Computed values

Compound; Symmetry; Case; Theory; Remark; Result; experimental value
ordered Hf0.5Ti0.5Si2 (1 1 0) surface; F222; 4.2 Å thin film; DFT-PBE; doubtful; density of electronic states g(E) within roughly 0.2 eV on either side of the Fermi level 0.432 states/eV per atom; -
zinc-blende CuCl; F-43m; (110) surface, 11.5 Å film; DFT-PBE; doubtful: the cells may differ in a second way, such as a distortion that only some of them made, so their differences needn't come from the stated change; ionization potential 5.3 eV; -
As2Se3; C2/m; sheet, 2 layers; PBE+D3(BJ); -; conduction band minimum below the vacuum level 4.4 eV; -
Al3GaAs4; Pm-3m; -; PET-MAD-S 1.6 (machine-learned potential); -; "Voigt–Reuss–Hill shear modulus 45.52 GPa; modulus of elasticity (Hill average) 116.0 GPa; mixing energy relative to AlAs and GaAs in the Fm-3m structure 1.237 meV/atom"; -
ordered PtSi0.25Ge0.75; I4mm; -; PET-OMAD-S (machine-learned potential); -; average volume per atom 15 Å³/atom; -
Ge6Si; C2/m; As substituting for Ge (site 4 of 6), 1 in 36; SevenNet-l3i5 (machine-learned potential); -; ΔE_sub 0.2 eV; -
NbWS3Se; -; Se-site Cl (Cl_Se) in a sheet, 16.7% Cl substitution; DFT-PBEsol; -; density of electronic states g(E) within roughly 0.4 eV on either side of the Fermi level 0.427 states/eV per atom; -
Mg3ZnN; R-3m; -; DFT (LDA); doubtful; density of electronic states g(E) within roughly 0.4 eV on either side of the Fermi level 0.288 states/eV per atom; -
MoAsBr; R3m; sheet, number of layers: 1; r²SCAN+rVV10; doubtful; conduction band minimum below the vacuum level 5.3 eV; -
CaCd2P2 (11-20) surface; P-3m1; 6.5 Å thin film; DFT-PBE; -; conduction band minimum below the vacuum level 4.0 eV; -
ordered SnS0.5Se0.5; R-3m; Se-site Cl (Cl_Se), 25% Cl substitution; DFT-PBEsol; -; computed HOMO-LUMO energy gap ΔE_HL 0.000 eV; -
TiSi2; -; (001) film, ~11 Å thick, outermost Ti replaced by V; DFT-PBEsol; -; WF 4.1 eV; -
Ag (0001) surface; R-3m; 14.6 Å thin film; DFT-PBEsol; doubtful: it includes the strain energy of another functional's geometry; surface energy per unit area 1.0 J/m²; Ag (Fm-3m): mean surface energy 1.13 J/m²
ZrN; P63/mmc; neutral B interstitial, 36-atom cell; DFT (LDA); -; density of electronic states g(E) within roughly 0.4 eV on either side of the Fermi level 0.271 states/eV per atom; -
CoCuSi2 (0 1 0) surface; Pmc21; 11.3 Å thin film; WC; doubtful: it includes the strain energy of another functional's geometry; surface energy per unit area 2.0 J/m²; -
InAs; I-4m2; In-site Cd (Cd_In), 25% Cd-doped, under -3% (001) epitaxial strain; DFT-r2SCAN; -; "computed maximum bandgap in the neighbourhood of the Fermi energy 0.226 eV; computed HOMO-LUMO energy gap ΔE_HL 0.000 eV"; undoped InAs (zincblende, F-43m): band gap 0.36 eV (298 K)
alpha-quartz SiO2; P3221; (0001) surface, 5.5 Å film; HSE06@PBE; -; conduction band minimum below the vacuum level 4.1 eV; SiO2 (phase not stated): electron affinity 0.9 eV
YScN2 (1 1 0) surface; P4/mmm; 21.3 Å thin film; DFT-PBEsol; -; WF 3.3 eV; -
Ba2HF3 (11-20) surface; R3m; 6.6 Å thin film; PBE+D3(BJ); -; ionization potential 3.5 eV; -
SnSi2Ge3; Imm2; (010) surface, 6.1 Å film, hydrogen-capped; DFT-PBE; -; "slab thickness between the outermost non-H nuclei 4.255 Å; closest contact distance among atoms other than hydrogen 2.406 Å"; -
GaAlNAs; P3m1; -; DFT-PBE; -; density of electronic states g(E) within roughly 0.2 eV on either side of the Fermi level 0.142 states/eV per atom; -
HgPBr; Cm; sheet, 2 layers; PBE+D3(BJ); doubtful; WF 3.2 eV; -
CoFe; P2/c; (001) surface, 3.4 Å film; DFT-PBEsol; -; "average nearest-neighbor distance 2.266 Å; separation of the film's two opposite outermost atomic planes 2.256 Å; smallest interatomic separation 2.199 Å"; -
orthorhombic PtSi (0 0 1) surface; Pnma; 12.0 Å thin film; DFT-PBE; -; WF 4.7 eV; PtSi (Pnma): work function 5.4 eV (300 K)